Computed values

When Cs2MgH4 (space group C2/m) is calculated with DFT (r2SCAN), the density is 2.94 g/cm³, the energy above competing phases is 26 meV/atom and the cohesive energy is 2.08 eV/atom.

We ran DFT (r2SCAN) on cesium magnesium fluoride (space group P63/mmc) and found that its density is 4.01 g/cm³, its energy above competing phases is 24 meV/atom and its cohesive energy is 4.49 eV/atom.

When mercuric chloride (space group Pnma) is calculated with r²SCAN+rVV10, the density is 5.70 g/cm³, the energy above competing phases is -100 meV/atom and the cohesive energy is 1.97 eV/atom. Measurements on HgCl2 (Pnma) find a density of 5.42 g/cm³ (specific gravity) and a cohesive energy of 529 kJ/mol (298 K).

We ran DFT (r2SCAN) on Ca2Ga2I (space group P63/mmc) and found that its density is 4.23 g/cm³, its energy above competing phases is -28 meV/atom, its cohesive energy is 3.20 eV/atom and its states at Fermi level is 0.23 per eV per atom.

When URh2Pd (space group P4/mmm) is calculated with DFT (r2SCAN), the density is 13.95 g/cm³, the energy above competing phases is 34 meV/atom, the cohesive energy is 5.77 eV/atom and the states at Fermi level is 1.34 per eV per atom.

We ran DFT (r2SCAN) on ScV2Ga4 (space group I4/mmm) and found that its density is 6.45 g/cm³, its energy above competing phases is -66 meV/atom, its cohesive energy is 4.04 eV/atom and its states at Fermi level is 0.42 per eV per atom.

When SrCu2As2 (space group I4/mmm) is calculated with DFT (r2SCAN), the density is 6.39 g/cm³, the cohesive energy is 3.66 eV/atom and the states at Fermi level is 0.325 per eV per atom.

We ran r²SCAN+D4 on LuOAt (space group C2/m) and found that its density is 8.56 g/cm³.

When half-Heusler hafnium nickel tin is calculated with r²SCAN+rVV10, the density is 10.64 g/cm³, the energy above competing phases is -193 meV/atom and the cohesive energy is 5.72 eV/atom. In experiments on it, the density is 10.5 g/cm³ (AgAsMg type, powder, X-ray density).

We ran r²SCAN+rVV10 on Y6B7F6 (space group C2/m) and found that its density is 4.93 g/cm³, its energy above competing phases is 181 meV/atom, its cohesive energy is 6.07 eV/atom and its states at Fermi level is 0.18 per eV per atom.

When BaSrPd2H4 (space group P4/mmm) is calculated with DFT (r2SCAN), the density is 6.33 g/cm³, the energy above competing phases is 39 meV/atom, the cohesive energy is 3.24 eV/atom and the states at Fermi level is 0.21 per eV per atom.

We ran DFT (r2SCAN) on BaCaZnP2 (space group Cmc21) and found that its density is 4.07 g/cm³, its energy above competing phases is -30 meV/atom and its cohesive energy is 3.63 eV/atom.

We ran DFT (r2SCAN) on Mg2PtGa (space group P63/mmc) and found that its density is 7.35 g/cm³, its energy above competing phases is -77 meV/atom, its cohesive energy is 3.69 eV/atom and its states at Fermi level is 0.26 per eV per atom.

We ran r²SCAN+rVV10 on MgSn2F6 (space group Fm-3m) and found that its density is 5.44 g/cm³, its energy above competing phases is 249 meV/atom and its cohesive energy is 4.23 eV/atom.

We ran DFT (r2SCAN) on WAsSe (space group C2/m) and found that its density is 9.39 g/cm³, its cohesive energy is 4.61 eV/atom and its states at Fermi level is 0.105 per eV per atom.

When FeP4 (space group C2221) is calculated with DFT (r2SCAN), the density is 4.24 g/cm³, the energy above competing phases is 27 meV/atom and the cohesive energy is 3.97 eV/atom. Experiment gives it a density of 4.22 g/cm³ (orthorhombic high-pressure (p), 298 K, X-ray density).